Q: What does HSE06+D3 give for C6H6N4O2 (P-1)?
A: The longest N–neighbour distance in the first coordination sphere is 1.333 Å.

Task: estimate the r2SCAN meta-GGA result for InGa₃Al₂N₆ (C222, orthorhombic) (-2% isotropic strain within the (001) plane).
Answer: longest N–neighbour distance in the first coordination sphere 2.105 Å and (001) out-of-plane strain 2.153 %

Q: What does HSE06 hybrid DFT give for YTaN₂O (Pmc2₁, orthorhombic)?
A: The longest N–neighbour distance in the first coordination sphere is 2.096 Å.

Task: estimate the r2SCAN+D3(BJ) result for C₂CuN₂Se₂ (C2/m, monoclinic) (2 GPa).
Answer: longest N–neighbour distance in the first coordination sphere 1.161 Å and ΔV/V -7.698 %

Q: What does HSE06+D3 give for C6H11NO5 (P1) (at 1 GPa)?
A: The longest N–neighbour distance in the first coordination sphere is 1.051 Å and the ΔV/V is -3.693 %.

Task: estimate the HSE06+D3 result for C6N12O16 (P21/c) (at 3 GPa).
Answer: longest N–neighbour distance in the first coordination sphere 1.398 Å and ΔV/V -12.89 %

Task: estimate the HSE06+D3 result for CClN (Pmmn, orthorhombic) (4.5 GPa).
Answer: longest N–neighbour distance in the first coordination sphere 1.155 Å and ΔV/V -25.68 %

Q: What does HSE06+D3 give for C₁₄H₁₄N₄O₆ (P1̄, triclinic) (2 GPa)?
A: The longest N–neighbour distance in the first coordination sphere is 1.102 Å and the ΔV/V is -8.670 %.

Task: estimate the HSE06+D3 result for C₂H₅N₁₁O₂ (P1̄, triclinic) (4.5 GPa).
Answer: longest N–neighbour distance in the first coordination sphere 1.345 Å and ΔV/V -15.87 %

Q: What does r2SCAN+D3(BJ) give for C₂H₂BClF₃N (P1̄, triclinic)?
A: The longest N–neighbour distance in the first coordination sphere is 1.142 Å.

Task: estimate the r2SCAN meta-GGA result for BaSrNH (Cm, monoclinic) (+1% isotropic strain within the (010) plane).
Answer: longest N–neighbour distance in the first coordination sphere 2.797 Å and (010) out-of-plane strain -0.494 %

Q: What does r2SCAN+D3(BJ) give for CH₈N₄O₄Te (P1̄, triclinic)?
A: The longest N–neighbour distance in the first coordination sphere is 1.069 Å.

Task: estimate the HSE06+D3 result for C₂N₄O₄S₃ (C2/c, monoclinic) (-1% isotropic strain within the (001) plane).
Answer: longest N–neighbour distance in the first coordination sphere 1.563 Å and (001) out-of-plane strain 0.573 %

Task: estimate the HSE06+D3 result for C₇H₉NO₂Se (P1, triclinic) (+1.2% strain applied along the [001] axis).
Answer: longest N–neighbour distance in the first coordination sphere 1.026 Å and average Poisson strain -0.213 %

Q: What does r2SCAN+D3(BJ) give for C₇H₁₁NO₄ (P2₁, monoclinic) (2 GPa)?
A: The longest N–neighbour distance in the first coordination sphere is 1.464 Å and the ΔV/V is -8.221 %.

Task: estimate the r2SCAN+D3(BJ) result for C₉H₃BCl₄F₂N₂ (P1̄, triclinic).
Answer: longest N–neighbour distance in the first coordination sphere 1.570 Å

Task: estimate the r2SCAN+D3(BJ) result for C₅H₅Br₂N (Pca2₁, orthorhombic) (4.5 GPa).
Answer: longest N–neighbour distance in the first coordination sphere 1.059 Å and ΔV/V -17.28 %

Task: estimate the r2SCAN meta-GGA result for MgLa₃N (Pmmm, orthorhombic) (-3% isotropic strain within the (010) plane).
Answer: longest N–neighbour distance in the first coordination sphere 2.640 Å and (010) out-of-plane strain 2.115 %

Task: estimate the r2SCAN+D3(BJ) result for GaAlNBi (Pmn2₁, orthorhombic) (+1.2% isotropic strain within the (010) plane).
Answer: longest N–neighbour distance in the first coordination sphere 1.998 Å and (010) out-of-plane strain -0.724 %

Task: estimate the HSE06 hybrid DFT result for BiMoN₃ (Ama2, orthorhombic) (-2% strain applied along the [100] axis).
Answer: longest N–neighbour distance in the first coordination sphere 2.101 Å and average Poisson strain 0.896 %

Q: What does r2SCAN meta-GGA give for NbVN₂ (Pmm2, orthorhombic)?
A: The longest N–neighbour distance in the first coordination sphere is 2.181 Å.

Task: estimate the r2SCAN+D3(BJ) result for C₄H₅N₃O₅ (P1̄, triclinic).
Answer: longest N–neighbour distance in the first coordination sphere 1.353 Å

Task: estimate the r2SCAN meta-GGA result for Y₈ON (C2, monoclinic) (-1.5% isotropic strain within the (010) plane).
Answer: longest N–neighbour distance in the first coordination sphere 2.195 Å and (010) out-of-plane strain 1.535 %

Q: What does rVV10 give for C₉H₁₁NO₃ (P1, triclinic) (1 GPa)?
A: The longest N–neighbour distance in the first coordination sphere is 1.030 Å and the ΔV/V is -5.581 %.